First-principles data

Task: estimate the r²SCAN ΔSCF result for Nb on Hf's site next to Zr on Hf's site in monoclinic HfO2 in P21/c (charge +1, atom: O with 1 Nb at 1.92 Å, 1 Hf at 2.13 Å and 1 Zr at 2.23 Å, 1.9 Å from the defect) (remark: such values missed their lab check).
Answer: ΔE_B(O 1s) relative to the same site in the perfect lattice 0.64 eV, O 1s core-level shift with respect to the site-averaged pristine bulk value 0.40 eV, initial-state contribution to the O 1s core-level shift relative to the same site in the perfect crystal 0.96 eV and screening contribution to the O 1s binding-energy shift with respect to the corresponding site in the pristine crystal -0.32 eV